Computed values

formula; space group; method; remark; result
MgZrN2; P3m1, no. 156; DD-RSH-CAM with spin-orbit coupling; -; calculated DD-RSH-CAM minimum direct gap minus fundamental gap 0.88 eV
IrIn5; I4/mcm; PBEsol; -; B0 80 GPa
Ti2ZnN; Cmcm, no. 63; the RPA on formation and cohesion (on r2SCAN's orbitals); from hcp Ti; RPA energy of formation ΔEf -1.05 eV/atom
Sc2SbS; R-3m, no. 166; r2SCAN+rVV10; -; total magnetic moment per atom 0.00 μB per atom
NaCr2Te4; P2/m, no. 10; r²SCAN; -; formation enthalpy -0.60 eV/atom
TiNb3O6; R-3, no. 148; phonons at Γ and the response to a field (r2SCAN+U); -; "relative permittivity εr (static, AMSET input) 21.0; effective energy of the polar optical phonons 66 meV"
Na5AsSe4Br2; Amm2, no. 38; r2SCAN+rVV10; -; formation enthalpy -1.11 eV/atom
TaNiPt2; Pmmn; r²SCAN; -; volume 14.5 Å3/atom
AgAl3; Pmmn, no. 59; r²SCAN; -; total magnetic moment per atom 0.00 μB per atom
CdSn2Sb2 (01-15); R-3m, no. 166; r2SCAN+rVV10; -; E_surf 0.52 J/m²
LiLa2NbO6; P21/c; r²SCAN; -; total magnetic moment per atom 0.00 μB per atom
MgHg2S3; Imm2; Boltzmann equation in r2SCAN+rVV10; -; "relative coherence contribution to the lattice thermal conductivity at 300 K (BTE, r2SCAN) 14.85 %; max/min LTC anisotropy at 300 K (DFT-r2SCAN + BTE) 3.39; 300 K lattice thermal conductivity (LTC) in the lowest-κ direction from r2SCAN Boltzmann transport calculations 0.48 W/m·K; average relative linewidth ⟨Γ/ω⟩ at 300 K from the r2SCAN phonon Boltzmann equation 6.85 %; average lattice thermal conductivity at 300 K from the Boltzmann transport equation with r2SCAN 0.92 W/m·K"
TiV2O6; Cm; r2SCAN+U; -; volume 10.9 Å3/atom
Sc4AsTe3; P-3m1; r2SCAN+rVV10; -; calculated electronic band gap 0.00 eV
SnS (tin monosulfide); Pnma, no. 62; phonons at Γ and the response to a field (r2SCAN+rVV10); -; "relative permittivity εr (static, AMSET input) 27.6; effective energy of the polar optical phonons 32 meV"
Ga4SnSb2Se; I-42m, no. 121; HSE06; -; calculated electronic band gap 0.66 eV